Simulation summary

Compound & Space group & Functional & Absorption edge at α = 10 μm⁻¹ [eV] & Optical reflectivity at a wavelength of 589 nm [%] & Refractive index n (λ = 589 nm) & Imaginary part of the refractive index at 589 nm & Refractive index n (λ = 193 nm) & Imaginary part of the refractive index at 193 nm \\
\hline
SnSeTe & I212121 & TPSS & 1.758 & 35.51 & 3.234 & 1.460 & 1.431 & 1.769 \\